Compound	Symmetry	Method	Remark	Formation energy per atom [eV atom⁻¹]
Ag3I5In2	C2/m, No. 12	HSE06	-	-0.5
CaCdCu	P4/nmm, No. 129	HSE06	doubtful: it includes the strain energy of another functional's geometry	-0.1
Na2O6OsSr	Fm-3m, No. 225	WC	doubtful: it includes the strain energy of another functional's geometry	-1.7
PScZr	P4/nmm, No. 129	TPSS	-	-1.1
Ag3Pd	Pm-3m, No. 221	LDA	-	0.0
AlNb2Ru3	Cmmm, No. 65	optB88-vdW	-	-0.4
BaIr2Sb2	I4/mmm, No. 139	LDA	-	-0.4
ordered W0.2Mo0.8C	P-6m2, No. 187	MACE-MPA-0 (machine-learned potential)	-	-0.1
CsLiSe	P4/nmm, No. 129	PBEsol	-	-1.2
HgZn8	I4/mmm, No. 139	HSE06	-	0.1
CdHg4Zn3Te8	P3m1	PET-OMat-S (machine-learned potential)	-	-0.3
ordered PbS0.75Te0.25	C2/m, No. 12	PBEsol	-	-0.5
Hg3Se4Te2Zn3	Cm, No. 8	LDA	doubtful: it includes the strain energy of another functional's geometry	-0.3
Lu2NiSi2Zn	Pmm2, No. 25	HSE06	doubtful: it includes the strain energy of another functional's geometry	-0.7
BCRb	P63/mmc, No. 194	PBEsol	-	0.4
Al2AsIn2P3	P-4m2, No. 115	OFR2	-	-0.5
Al2B6Zr	R-3m, No. 166	RPA@r2SCAN	-	-0.3
AlHfSe	P4/nmm, No. 129	optB86b-vdW	-	-0.8
AuCaMgSi2	I-4m2, No. 119	rev-vdW-DF2	-	-0.5
AgAlS4Zn2	I-42m, No. 121	PET-MAD-S 1.6 (machine-learned potential)	-	-1.0
AsSbSn2Sr	C2/m, No. 12	PBEsol	-	-0.5
Cd6S4SeTe	Cm, No. 8	r²SCAN	-	-0.8
MoO8PbSrW	I-4, No. 82	HSE06	-	-2.2
TiZrTaS6	P3m1	rVV10	-	-1.4